Compound & Symmetry & System & Method & Result \\
\hline
ordered In$_{0.75}$Al$_{0.25}$As & Pm, No. 6 & - & revPBE0 & theoretical smallest direct gap 1.512 eV \\
Ba$_{2}$Sr$_{2}$Ti$_{2}$Te$_{3}$Se$_{5}$ & P1, No. 1 & - & HSE06 & mean distance from Te to its nearest neighbour 2.614 Å \\
Hf$_{3}$S$_{3}$SeTe$_{2}$ & P31m, No. 157 & sheared by +2.25% between the [11$\bar{2}$0] and [0001] axes & r2SCAN+D3(BJ) & lowest optical phonon at the zone centre (negative if imaginary) 62.18 cm⁻¹ \\
rock salt zirconium carbide & Fm$\bar{3}$m, No. 225 & +2% strain applied along the [111] axis & PBEsol & lowest optical phonon at the zone centre (negative if imaginary) 424.4 cm⁻¹ \\